Simulation summary

* Li4MoO5 [P-1], (21-1) surface: r²SCAN+U γ_surf 0.7 J/m2
* ZrVIr [Amm2], (211) surface: r2SCAN γ_surf 2.6 J/m2
* (001) tetragonal MgZn3Se4 surface [I-42m, no. 121]: r2SCAN γ_surf 0.6 J/m2
* (110) orthorhombic Mg3Hf4Co4Cu3Sb7 surface [Imm2, no. 44], no spin: r2SCAN γ_surf 1.5 J/m2
* (010) orthorhombic GaOBr surface [Pca21, no. 29]: r²SCAN+rVV10 γ_surf 0.1 J/m2
* (20-1) monoclinic Gd4VO4Se3 surface [P2/m, no. 10]: r2SCAN γ_surf 0.8 J/m2
* (130) orthorhombic Mn3B surface [Cmcm, no. 63]: r2SCAN γ_surf 2.2 J/m2
* (10-2) monoclinic NaPb2BiS4 surface [P2/m, no. 10]: r²SCAN+rVV10 γ_surf 0.5 J/m2
* (113) tetragonal Pd4AgHg3 surface [P4/mmm, no. 123]: r2SCAN γ_surf 1.1 J/m2
* (010) orthorhombic HfV2N3 surface [Immm, no. 71]: r2SCAN γ_surf 2.2 J/m2
* Na2SrTh2Mg4P4N2S [I4/mmm], (001) surface: r²SCAN+rVV10 γ_surf 0.4 J/m2
* triclinic K2(NO2)(NO3) [P-1, no. 2], (012) slab: r2SCAN γ_surf 0.2 J/m2